At the SevenNet-0 (machine-learned potential) level, CuHf<sub>2</sub>Ge<sub>2</sub> (space group C2/m, monoclinic) shows a modulus of rigidity (Hill average) of 29.57 GPa, an E<sub>Hill</sub> of 82.47 GPa, a polycrystalline Poisson's ratio ν (Hill average) of 0.394, an aggregate compressional wave velocity V<sub>P</sub> of 3.918 km/s, a S-wave velocity of the polycrystalline material of 1.637 km/s and a θ<sub>D</sub> from the mean sound velocity of 214.3 K.

At the MEAM (force field) level, CoPd2 (space group C2/m) shows a modulus of rigidity (Hill average) of 78.61 GPa, an E<sub>Hill</sub> of 213.0 GPa, a polycrystalline Poisson's ratio ν (Hill average) of 0.355, an aggregate compressional wave velocity V<sub>P</sub> of 5.614 km/s, a S-wave velocity of the polycrystalline material of 2.664 km/s and a θ<sub>D</sub> from the mean sound velocity of 374.0 K.

According to rVV10, Ge<sub>2</sub>Bi<sub>2</sub>S<sub>2</sub>Te<sub>3</sub> (space group R3m, rhombohedral) has a modulus of rigidity (Hill average) of 15.20 GPa, an E<sub>Hill</sub> of 39.71 GPa, a C<sub>11</sub> of 63.05 GPa and a C<sub>12</sub> of 29.96 GPa.

According to PET-OMAD-S (machine-learned potential), Hf6In2N (space group P-3m1) has a modulus of rigidity (Hill average) of 53.03 GPa, an E<sub>Hill</sub> of 138.3 GPa, a C<sub>11</sub> of 186.3 GPa, a C<sub>12</sub> of 82.54 GPa, a C<sub>13</sub> of 78.98 GPa and a C<sub>33</sub> of 204.0 GPa.

At the DFT-PBEsol level, KRhSe2 (space group R-3m) shows a modulus of rigidity (Hill average) of 30.63 GPa, an E<sub>Hill</sub> of 78.07 GPa, a C<sub>11</sub> of 127.6 GPa and a C<sub>12</sub> of 39.59 GPa.

According to PET-OMat-S (machine-learned potential), PtCo<sub>2</sub>Fe (space group I-4m2, tetragonal) has a modulus of rigidity (Hill average) of 79.67 GPa, an E<sub>Hill</sub> of 201.9 GPa, a C<sub>11</sub> of 193.7 GPa, a C<sub>12</sub> of 114.9 GPa, a C<sub>13</sub> of 113.1 GPa and a C<sub>33</sub> of 235.9 GPa.

At the SevenNet-0 (machine-learned potential) level, Co<sub>2</sub>Ru<sub>10</sub>MoTa<sub>3</sub> (space group I4/mmm, tetragonal) shows a modulus of rigidity (Hill average) of 36.90 GPa, an E<sub>Hill</sub> of 105.7 GPa, a highest zone-center phonon frequency of the computed cell of 207.8 cm⁻¹, a Ta<sub>2</sub>Ru<sub>5</sub>Co–Mo<sub>2</sub>Ru<sub>5</sub>Co mixing energy (P4/mmm endmembers as reference) of 18.41 meV atom⁻¹, a polycrystalline Poisson's ratio ν (Hill average) of 0.433 and an aggregate compressional wave velocity V<sub>P</sub> of 4.950 km/s.

According to PET-OMat-S (machine-learned potential), DyAu2Al2 (space group P4/nmm) has a modulus of rigidity (Hill average) of 24.36 GPa, an E<sub>Hill</sub> of 67.59 GPa, a C<sub>11</sub> of 128.3 GPa, a C<sub>12</sub> of 68.11 GPa, a C<sub>13</sub> of 99.31 GPa and a C<sub>33</sub> of 126.7 GPa.

According to hybrid DFT (HSE06), Mg<sub>2</sub>Ge<sub>2</sub>SbAs<sub>2</sub>P (space group C2, monoclinic) has a modulus of rigidity (Hill average) of 28.42 GPa, an E<sub>Hill</sub> of 73.43 GPa, a MgGeSbAs–MgGeAsP mixing energy (I212121 endmembers as reference) of 0.868 meV atom⁻¹, a polycrystalline Poisson's ratio ν (Hill average) of 0.292, an aggregate compressional wave velocity V<sub>P</sub> of 4.879 km/s and a S-wave velocity of the polycrystalline material of 2.646 km/s.

At the PET-OMat-S (machine-learned potential) level, AlZn<sub>2</sub>Au<sub>4</sub>Mg (space group R-3m, rhombohedral) shows a modulus of rigidity (Hill average) of 14.65 GPa, an E<sub>Hill</sub> of 41.85 GPa, a C<sub>11</sub> of 138.9 GPa, a C<sub>12</sub> of 89.22 GPa, a C<sub>13</sub> of 71.16 GPa and a C<sub>33</sub> of 135.6 GPa.

At the DFT-PBEsol level, CdHgSSe (space group P3m1) shows a modulus of rigidity (Hill average) of 14.96 GPa, an E<sub>Hill</sub> of 41.17 GPa, a C<sub>11</sub> of 76.52 GPa, a C<sub>12</sub> of 48.14 GPa, a C<sub>13</sub> of 40.75 GPa and a C<sub>33</sub> of 87.28 GPa.

At the PET-MAD-S 1.6 (machine-learned potential) level, Ga<sub>2</sub>Pd<sub>2</sub>YBa (space group P-3m1, trigonal) shows a modulus of rigidity (Hill average) of 21.30 GPa, an E<sub>Hill</sub> of 57.44 GPa, a C<sub>11</sub> of 108.6 GPa, a C<sub>12</sub> of 54.97 GPa, a C<sub>13</sub> of 48.50 GPa and a C<sub>33</sub> of 68.21 GPa.

At the SevenNet-0 (machine-learned potential) level, Fe3Pt (space group P63/mmc) shows a modulus of rigidity (Hill average) of 26.80 GPa, an E<sub>Hill</sub> of 75.77 GPa, a C<sub>11</sub> of 184.8 GPa, a C<sub>12</sub> of 134.8 GPa, a C<sub>13</sub> of 109.0 GPa and a C<sub>33</sub> of 244.4 GPa.

According to DFT-PBEsol, BaLu2O4 (space group Fd-3m) has a modulus of rigidity (Hill average) of 34.40 GPa, an E<sub>Hill</sub> of 94.13 GPa, a C<sub>11</sub> of 145.7 GPa and a C<sub>12</sub> of 105.8 GPa.

According to PET-MAD-S 1.6 (machine-learned potential), HfTi7Mo6 (space group Pm) has a modulus of rigidity (Hill average) of 29.50 GPa, an E<sub>Hill</sub> of 82.84 GPa, a highest zone-center phonon frequency of the computed cell of 261.1 cm⁻¹, a Ti<sub>4</sub>Mo<sub>3</sub>–Hf<sub>4</sub>Mo<sub>3</sub> mixing energy (R-3m endmembers as reference) of 0.473 meV atom⁻¹, a polycrystalline Poisson's ratio ν (Hill average) of 0.404 and an aggregate compressional wave velocity V<sub>P</sub> of 4.830 km/s.

At the PET-OMAD-S (machine-learned potential) level, Al<sub>2</sub>GaIn<sub>7</sub>P<sub>6</sub>As<sub>4</sub> (space group C2, monoclinic) shows a modulus of rigidity (Hill average) of 30.65 GPa, an E<sub>Hill</sub> of 79.12 GPa, a highest zone-center phonon frequency of the computed cell of 358.4 cm⁻¹, an In<sub>4</sub>AlP<sub>3</sub>As<sub>2</sub>–Ga<sub>4</sub>AlP<sub>3</sub>As<sub>2</sub> mixing energy (I-4m2 endmembers as reference) of 4.350 meV atom⁻¹, a polycrystalline Poisson's ratio ν (Hill average) of 0.291 and a Vickers hardness predicted by an empirical model of 4.628 GPa.

At the DFT-PBEsol level, SnAuScS<sub>2</sub>Se (space group Cmcm, orthorhombic) shows a modulus of rigidity (Hill average) of 23.74 GPa, an E<sub>Hill</sub> of 61.69 GPa, a polycrystalline Poisson's ratio ν (Hill average) of 0.299, an aggregate compressional wave velocity V<sub>P</sub> of 3.650 km/s, a S-wave velocity of the polycrystalline material of 1.954 km/s and a θ<sub>D</sub> from the mean sound velocity of 230.4 K.

According to MACE-MPA-0 (machine-learned potential), V<sub>3</sub>Ta<sub>3</sub>N<sub>10</sub> (space group Amm2, orthorhombic) has a modulus of rigidity (Hill average) of 79.74 GPa, an E<sub>Hill</sub> of 210.3 GPa, a highest zone-center phonon frequency of the computed cell of 700.9 cm⁻¹, a polycrystalline Poisson's ratio ν (Hill average) of 0.319, an aggregate compressional wave velocity V<sub>P</sub> of 6.409 km/s and a S-wave velocity of the polycrystalline material of 3.307 km/s.

At the MACE-MPA-0 (machine-learned potential) level, NiSbAs (space group Pmn2<sub>1</sub>, orthorhombic) shows a modulus of rigidity (Hill average) of 43.27 GPa, an E<sub>Hill</sub> of 113.9 GPa, a polycrystalline Poisson's ratio ν (Hill average) of 0.316, an aggregate compressional wave velocity V<sub>P</sub> of 4.636 km/s, a S-wave velocity of the polycrystalline material of 2.406 km/s and a θ<sub>D</sub> from the mean sound velocity of 300.9 K.

At the DFT-PBEsol level, In6PSb5 (space group C2) shows a modulus of rigidity (Hill average) of 21.71 GPa, an E<sub>Hill</sub> of 56.22 GPa, a polycrystalline Poisson's ratio ν (Hill average) of 0.295, a Vickers hardness predicted by an empirical model of 3.278 GPa, an aggregate compressional wave velocity V<sub>P</sub> of 3.656 km/s and a S-wave velocity of the polycrystalline material of 1.972 km/s.

According to DFT-PBEsol, CdMgZn<sub>2</sub>S<sub>3</sub>Se (space group Pm, monoclinic) has a modulus of rigidity (Hill average) of 23.12 GPa, an E<sub>Hill</sub> of 62.05 GPa, a highest zone-center phonon frequency of the computed cell of 359.1 cm⁻¹, a Zn<sub>2</sub>Cd<sub>2</sub>S<sub>3</sub>Se–Zn<sub>2</sub>Mg<sub>2</sub>S<sub>3</sub>Se mixing energy (Pmm2 endmembers as reference) of -0.425 meV atom⁻¹, a polycrystalline Poisson's ratio ν (Hill average) of 0.342 and an aggregate compressional wave velocity V<sub>P</sub> of 4.813 km/s.

At the PET-OMat-S+D3(BJ) (machine-learned potential) level, Al<sub>2</sub>Ag<sub>2</sub>TeSe<sub>3</sub> (space group Fmm2, orthorhombic) shows a modulus of rigidity (Hill average) of 15.53 GPa, an E<sub>Hill</sub> of 42.56 GPa, a highest zone-center phonon frequency of the computed cell of 383.6 cm⁻¹, an AgAlSe<sub>2</sub>–AgAlTe<sub>2</sub> mixing energy (P-4m2 endmembers as reference) of 6.693 meV atom⁻¹, a polycrystalline Poisson's ratio ν (Hill average) of 0.370 and an aggregate compressional wave velocity V<sub>P</sub> of 3.818 km/s.

According to PET-OMat-S (machine-learned potential), HfZr3Ti2Ni2 (space group I4mm) has a modulus of rigidity (Hill average) of 37.69 GPa, an E<sub>Hill</sub> of 101.8 GPa, a highest zone-center phonon frequency of the computed cell of 238.5 cm⁻¹, a Hf<sub>2</sub>TiNi–Zr<sub>2</sub>TiNi mixing energy (P4/mmm endmembers as reference) of -0.799 meV atom⁻¹, a polycrystalline Poisson's ratio ν (Hill average) of 0.351 and an aggregate compressional wave velocity V<sub>P</sub> of 4.634 km/s.

According to PET-OMat-S (machine-learned potential), AlNi<sub>2</sub> (space group Pnma, orthorhombic) has a modulus of rigidity (Hill average) of 69.85 GPa, an E<sub>Hill</sub> of 184.7 GPa, a polycrystalline Poisson's ratio ν (Hill average) of 0.322, an aggregate compressional wave velocity V<sub>P</sub> of 6.189 km/s, a S-wave velocity of the polycrystalline material of 3.171 km/s and a θ<sub>D</sub> from the mean sound velocity of 468.4 K.

According to MACE-MPA-0 (machine-learned potential), Al<sub>5</sub>Ga<sub>5</sub>CdO<sub>16</sub> (space group Cm, monoclinic) has a modulus of rigidity (Hill average) of 75.15 GPa, an E<sub>Hill</sub> of 196.6 GPa and a polycrystalline Poisson's ratio ν (Hill average) of 0.308.

According to PET-MAD-S 1.6 (machine-learned potential), GaZn<sub>2</sub>LaGe (space group Imm2, orthorhombic) has a modulus of rigidity (Hill average) of 35.33 GPa, an E<sub>Hill</sub> of 91.02 GPa, a polycrystalline Poisson's ratio ν (Hill average) of 0.288, an aggregate compressional wave velocity V<sub>P</sub> of 4.107 km/s, a S-wave velocity of the polycrystalline material of 2.241 km/s and a θ<sub>D</sub> from the mean sound velocity of 276.7 K.

According to PET-OMat-S (machine-learned potential), La3PdGe3 (space group Imm2) has a modulus of rigidity (Hill average) of 23.88 GPa, an E<sub>Hill</sub> of 63.61 GPa, a polycrystalline Poisson's ratio ν (Hill average) of 0.332, an aggregate compressional wave velocity V<sub>P</sub> of 3.733 km/s, a S-wave velocity of the polycrystalline material of 1.871 km/s and a θ<sub>D</sub> from the mean sound velocity of 211.5 K.

At the PET-OMat-S (machine-learned potential) level, Al<sub>3</sub>PtCo<sub>2</sub> (space group P2/m, monoclinic) shows a modulus of rigidity (Hill average) of 57.87 GPa, an E<sub>Hill</sub> of 155.9 GPa, a polycrystalline Poisson's ratio ν (Hill average) of 0.347, an aggregate compressional wave velocity V<sub>P</sub> of 5.377 km/s, a S-wave velocity of the polycrystalline material of 2.602 km/s and a θ<sub>D</sub> from the mean sound velocity of 372.6 K.

According to SevenNet-0 (machine-learned potential), BaIrPtS5O (space group P1) has a modulus of rigidity (Hill average) of 14.23 GPa, an E<sub>Hill</sub> of 39.05 GPa, a highest zone-center phonon frequency of the computed cell of 570.0 cm⁻¹, a polycrystalline Poisson's ratio ν (Hill average) of 0.372, an aggregate compressional wave velocity V<sub>P</sub> of 3.473 km/s and a S-wave velocity of the polycrystalline material of 1.568 km/s.

According to SevenNet-l3i5 (machine-learned potential), NiLaSiN (space group P4/nmm, tetragonal) has a modulus of rigidity (Hill average) of 41.57 GPa, an E<sub>Hill</sub> of 113.3 GPa, a C<sub>11</sub> of 171.4 GPa, a C<sub>12</sub> of 96.36 GPa, a C<sub>13</sub> of 119.2 GPa and a C<sub>33</sub> of 264.6 GPa.

At the vdW-DF-C09 level, Na2CdBr4 (space group Cmmm) shows a modulus of rigidity (Hill average) of 10.49 GPa, an E<sub>Hill</sub> of 25.99 GPa, a polycrystalline Poisson's ratio ν (Hill average) of 0.239, an aggregate compressional wave velocity V<sub>P</sub> of 2.772 km/s, a S-wave velocity of the polycrystalline material of 1.623 km/s and a θ<sub>D</sub> from the mean sound velocity of 175.4 K.

According to MACE-MPA-0+D3(BJ) (machine-learned potential), Be2Si2AsP3 (space group C2) has a modulus of rigidity (Hill average) of 55.30 GPa, an E<sub>Hill</sub> of 141.0 GPa, a highest zone-center phonon frequency of the computed cell of 592.5 cm⁻¹, a BeSiP<sub>2</sub>–BeSiAs<sub>2</sub> mixing energy (I-42d endmembers as reference) of 0.716 meV atom⁻¹, a polycrystalline Poisson's ratio ν (Hill average) of 0.275 and an aggregate compressional wave velocity V<sub>P</sub> of 7.686 km/s.